VASP (PBE) run on Cu deposited at 550 K and 6.2 ML/s on Pd(100) under −2% strain finished: activation energy for terrace diffusion = 0.631 eV, step-down barrier E_down = 0.490 eV, decimal logarithm of the island density per square centimetre = 12.12, uncovered fraction of the seed surface after depositing 1 ML = 0.593 %, atoms exchanged into the seed = 1.60 %
DFT-PBE run on Pd(100) homoepitaxy at 390 K and a deposition rate of 0.001 ML/s finished: activation energy for terrace diffusion = 0.730 eV